First-principles data

1. LiScO2 (lithium scandate) [I41/amd, No. 141]: AFQMC on cohesion (against r²SCAN) cohesive energy correction ΔE_coh from AFQMC -0.04 eV atom⁻¹